At the SG4 level, PtHg₂Zn₃ (P4/mmm, tetragonal) (remark: without LO-TO splitting) shows a highest optical phonon frequency at Γ of 179 cm⁻¹.

According to DFT (PBEsol), CaScTaCu₂ (I4̄m2, tetragonal) (remark: without LO-TO splitting) has a highest optical phonon frequency at Γ of 235 cm⁻¹.

According to PET-MAD-S 1.6 (machine-learned potential), ordered In₀.₂₅Al₀.₇₅P₀.₅Sb₀.₂₅As₀.₂₅ (Amm2, orthorhombic) (at 4.5 GPa) (remark: without LO-TO splitting) has a highest optical phonon frequency at Γ of 426 cm⁻¹.

According to HSE06 hybrid DFT, LiLuPtSn (F4̄3m, cubic) (remark: without LO-TO splitting) has a highest optical phonon frequency at Γ of 336 cm⁻¹.

At the HSE06 hybrid DFT level, FeCoNi₂ (P4/mmm, tetragonal) (+2% biaxial strain in the (001) plane, other dimensions held) (remark: without LO-TO splitting) shows a highest optical phonon frequency at Γ of 278 cm⁻¹.

According to SevenNet-0 (machine-learned potential), Nb2VRh (Ama2) (remark: without LO-TO splitting) has a highest optical phonon frequency at Γ of 184 cm⁻¹.

According to PET-MAD-S 1.6 (machine-learned potential), Ba₂Sb (I4/mmm, tetragonal) (remark: without LO-TO splitting) has a highest optical phonon frequency at Γ of 110 cm⁻¹.

At the r2SCAN meta-GGA level, Ba2MgF6 (I4/mmm) (-0.75% biaxial strain in the (001) plane) (remark: without LO-TO splitting) shows a highest optical phonon frequency at Γ of 543 cm⁻¹.

According to PET-OMAD-S (machine-learned potential), BaGaAs (P3m1, trigonal) (remark: without LO-TO splitting) has a highest optical phonon frequency at Γ of 172 cm⁻¹.

At the r2SCAN meta-GGA level, cristobalite-type PNO (I2₁2₁2₁, orthorhombic) (-0.8% uniaxial strain along [100]) (remark: without LO-TO splitting) shows a highest optical phonon frequency at Γ of 1280 cm⁻¹.

At the PET-OMAD-S (machine-learned potential) level, TaGe2 (Fddd) (remark: without LO-TO splitting) shows a highest optical phonon frequency at Γ of 270 cm⁻¹.

At the DFT (PBEsol) level, Hf₆ZnAg₅ (Cmm2, orthorhombic) (remark: without LO-TO splitting) shows a highest optical phonon frequency at Γ of 170 cm⁻¹.

At the DFT (PBEsol) level, K₅H₄Br (Immm, orthorhombic) (on the lattice of K5H4Cl) (remark: without LO-TO splitting) shows a highest optical phonon frequency at Γ of 725 cm⁻¹.

According to DFT (PBEsol), CuSn₂GaO₄ (C2/m, monoclinic) (+1% uniaxial strain along [001]) (remark: without LO-TO splitting) has a highest optical phonon frequency at Γ of 635 cm⁻¹.

At the PET-MAD-S 1.6 (machine-learned potential) level, MoVB₄ (P6/mmm, hexagonal) (remark: without LO-TO splitting) shows a highest optical phonon frequency at Γ of 831 cm⁻¹.

At the r2SCAN meta-GGA level, CsLaS2 (P63/mmc) (remark: without LO-TO splitting) shows a highest optical phonon frequency at Γ of 267 cm⁻¹.